Computed values

PBEsol on r2SCAN geometries predicts that sodium diffusing by the vacancy mechanism in Ru2Al3 intermetallic (space group I4/mmm) (occupying the Al lattice site, associated with a missing Al atom) (remark: not checked against measurements; an upper bound; activation energies built on it missed their lab check) has a migration barrier (within the (001) plane) of 1.24 eV, a upper bound on the migration barrier (in all three dimensions) of 3.51 eV and a top of the highest hop in which the guest moves (above the lowest guest-vacancy pair) of 0.23 eV. RPBE on r2SCAN geometries gives Pt_i migration in V2N (divanadium nitride) (space group P-31m) (remark: not checked against measurements) a migration barrier (within the (001) plane) of 2.59 eV, a migration barrier (in all three dimensions) of 2.88 eV and a solution energy at the highest saddle (against bulk Pt) of 7.10 eV. DFT-PBEsol gives diffusion of the substitutional Si–V_Al complex along the [1-10]-axis Σ3 (111) symmetric tilt grain boundary of IrAl (CsCl type) (remark: not checked against measurements) a migration barrier (along [1-10]) of 1.94 eV, a migration barrier (along [11-2]) of 1.94 eV, a migration barrier in the easiest direction minus the bulk's of -0.62 eV and a migration barrier in the easiest direction minus the bulk's, plus the segregation energy of 0.10 eV. optB86b-vdW on r2SCAN geometries gives Cd migration by the interstitial mechanism in CoSi2 (space group Fm-3m) (remark: not checked against measurements) a migration barrier (in all three dimensions) of 2.53 eV and a solution energy at the highest saddle (against bulk Cd) of 5.80 eV. DFT-r2SCAN predicts that diffusion of the Ti vacancy along the coherent interface of C54 TiSi2(001) with O-terminated α-quartz SiO2(0001) (matched at 1:1 surface cells, rotated by 0.1°, SiO2 strained by -2.9% and -3.4%, with a the shortest axis and c the longest) (remark: this method missed its lab check; an idealized interface) has a migration barrier (along [110]) of 2.72 eV, a migration barrier (in the plane, perpendicular to [110]) of 2.72 eV, a migration barrier in the easiest direction minus the bulk's of -1.13 eV and a migration barrier in the easiest direction minus the bulk's, plus the segregation energy of -3.32 eV. PBEsol on r2SCAN geometries predicts that chromium diffusing by the vacancy mechanism in MoP (molybdenum phosphide) (space group P-6m2) (occupying the Mo lattice site, associated with a missing Mo atom) (remark: not checked against measurements; activation energies built on it missed their lab check) has a migration barrier (within the (001) plane) of 4.10 eV, a upper bound on the migration barrier (in all three dimensions) of 5.65 eV and a top of the highest hop in which the guest moves (above the lowest guest-vacancy pair) of 2.78 eV. optB86b-vdW on r2SCAN geometries gives Rh_i migration in Ta4N5 (tantalum nitride) (space group I4/m) (remark: not checked against measurements) a migration barrier (along [001]) of 4.48 eV, a upper bound on the migration barrier (in all three dimensions) of 4.54 eV and a solution energy at the highest saddle (against bulk Rh) of 7.38 eV. RPBE gives Si_ad on Si-terminated C11b MoSi2(112) (terminating atoms displaced, lowest energy found at the periodicity of the truncated bulk) (remark: the same calculation in r2SCAN missed its lab check on pure metals' adatoms; a lower path may exist; may depend on the cell's size; this form of the face wouldn't be stable in equilibrium) a migration barrier (along [11-1]) of 0.73 eV.